{"formula": "subsurface nitrogen occupying an interstitial position in W(110)", "case": "5.3 N/nm² adlayer (3 per cell), weakest-bound atom placed in its most stable position at most 2.15 Å beneath the surface, all others adsorbed", "xc": "rev-vdW-DF2", "remark": "this method missed its lab check on pure metals", "relative energy (on-surface nitrogen taken as zero) [eV]": 1.80}
{"formula": "interstitial nitrogen just below the Al/Sc-terminated (111) surface of Al3Sc", "case": "4.6 N/nm² adlayer (4 per cell), weakest-bound atom placed in its most stable position at most 2.15 Å beneath the surface, all others adsorbed", "xc": "RPBE on rescaled rev-vdW-DF2 geometries", "remark": "the same calculation in rev-vdW-DF2 missed its lab check on pure metals", "relative energy (on-surface nitrogen taken as zero) [eV]": 0.16}
{"formula": "interstitial N atom beneath the RuAl(100) surface with Al termination", "case": "4 N adatoms per cell (5.6 nm⁻²), the most weakly bound one moved to its preferred site between 2.15 and 4.3 Å deep while the rest remain adsorbed", "xc": "rev-vdW-DF2", "remark": "this method missed its lab check on pure metals", "relative energy (on-surface nitrogen taken as zero) [eV]": 1.08}
{"formula": "subsurface nitrogen occupying an interstitial position in Rh(111)", "case": "3 N adatoms per cell (5.3 nm⁻²), the most weakly bound one moved to its preferred site between 2.15 and 4.3 Å deep while the rest remain adsorbed", "xc": "BEEF-vdW on rescaled rev-vdW-DF2 geometries", "remark": "the same calculation in rev-vdW-DF2 missed its lab check on pure metals", "relative energy (on-surface nitrogen taken as zero) [eV]": 1.81}